Calculated properties

[r2SCAN ΔSCF on HSE06 geometries] a-ZrO₂-coated a-Al₂O₃, O atom (bonded to 3 Zr at 2.07 to 2.19 Å; 1.6 Å from the defect's centre; 2.6 Å into the amorphous ZrO2 from the interface) at an O vacancy (charge +2; 4.1 Å into the amorphous ZrO2 from the interface) in a stack (remark: atoms' shifts narrowly missed their lab check; one small model of the interface; includes a wider rearrangement of the stack): O 1s core-level shift relative to the same atom in the defect-free structure = 0.37 eV
[ωB97X-D3(BJ)] gas-phase protolysis WH2Cp2 + PH3 → WH(PH2)Cp2 + H2: W–H interatomic distance for the bond that reacts in the first reactant = 1.70 Å, MBO of the reacting W–H bond in reactant 1 = 0.90, Hirshfeld partial charge on the W atom of the first reactant = 0.17 e, H–P bond length (reacting bond, second reactant) = 1.42 Å, H-P Mayer BO (reacting bond, reactant 2) = 0.98